Calculated properties

r²SCAN ΔSCF on r²SCAN+rVV10 geometries run on α-cristobalite SiO2(101) with 4.9 Q³ silanols/nm², N atom (in C9H27N3Sn; bonded to H, 2 C and Sn) of reacted Sn(iPr)(NMe2)3 (turned into C9H27N3Sn (with H2 from the slab, on O)), 0.61 nm⁻² coverage (remark: not checked against measurements; other products may be lower) finished: core-level N 1s binding-energy shift (relative to N bonded to 2 C and Sn in gaseous Sn(iPr)(NMe2)3) = 3.12 eV, initial-state part of the N 1s shift (relative to N bonded to 2 C and Sn in gaseous Sn(iPr)(NMe2)3) = 3.37 eV, final-state (screening) part of the N 1s shift (relative to N bonded to 2 C and Sn in gaseous Sn(iPr)(NMe2)3) = -0.25 eV